First-principles data

formula, case, functional, remark, result
rhombohedral LaAlO₃, "Beᵢ diffusion, path: the lowest for long-range travel, charge +2", PBEsol, "rough, as the host's stress is far from linear; a rival form or path lies close; not checked against measurements", "pressure derivative of the migration barrier, dE_m/dP 1.2 Å^3; dE_m/dε for in-plane biaxial strain, (001) plane (ε > 0 in tension) -83 meV/%; min. dE_m/dε over orientations (uniaxial stress ∥ [100], tensile ε > 0) -249 meV/%; max. dE_m/dε over orientations (uniaxial stress ∥ [100], tensile ε > 0) 180 meV/%"
ZnO, "Pdᵢ diffusion, path: the lowest for long-range travel within one plane, charge +1", r²SCAN, a rival form or path lies close; not checked against measurements, "pressure derivative of the migration barrier, dE_m/dP 0.7 Å^3"
alpha-quartz GeO₂, "Pdᵢ diffusion, path: the lowest for long-range travel along one line, charge +2", PBEsol, a rival form or path lies close; not checked against measurements, "pressure derivative of the migration barrier, dE_m/dP 9.0 Å^3; dE_m/dε for in-plane biaxial strain, (001) plane (ε > 0 in tension) -11 meV/%; min. dE_m/dε over orientations (uniaxial stress ∥ [100], tensile ε > 0) -8 meV/%; max. dE_m/dε over orientations (uniaxial stress ∥ [100], tensile ε > 0) 3 meV/%"
alpha-BeO, "Sᵢ diffusion, path: the lowest for long-range travel along one line, charge +2", PBEsol, a rival form or path lies close; not checked against measurements, "pressure derivative of the migration barrier, dE_m/dP 1.8 Å^3; dE_m/dε for in-plane biaxial strain, (001) plane (ε > 0 in tension) -94 meV/%; min. dE_m/dε over orientations (uniaxial stress ∥ [100], tensile ε > 0) -49 meV/%; max. dE_m/dε over orientations (uniaxial stress ∥ [100], tensile ε > 0) -10 meV/%"
cuprite Cu₂O, "Kᵢ diffusion, path: the lowest for long-range travel, charge +1", HSE06, a rival form or path lies close; not checked against measurements, "pressure derivative of the migration barrier, dE_m/dP -13.7 Å^3; lowest slope of migration energy vs. tensile biaxial strain in the (001) plane among hop orientations -22 meV/%; strain derivative of the migration barrier for biaxial strain in the (001) plane (tensile positive), maximum over orientations 55 meV/%; min. dE_m/dε over orientations (uniaxial stress ∥ [110], tensile ε > 0) -52 meV/%; max. dE_m/dε over orientations (uniaxial stress ∥ [110], tensile ε > 0) 37 meV/%"
Ni, "vacancy-mediated Mo diffusion on the Ni sublattice, path: the lowest for long-range travel", RPBE, a rival form or path lies close; this method missed its lab check, "pressure derivative of the migration barrier, dE_m/dP -0.4 Å^3; lowest slope of migration energy vs. tensile biaxial strain in the (111) plane among hop orientations -14 meV/%; strain derivative of the migration barrier for biaxial strain in the (111) plane (tensile positive), maximum over orientations 27 meV/%; min. dE_m/dε over orientations (uniaxial stress ∥ [100], tensile ε > 0) -69 meV/%; max. dE_m/dε over orientations (uniaxial stress ∥ [100], tensile ε > 0) 37 meV/%"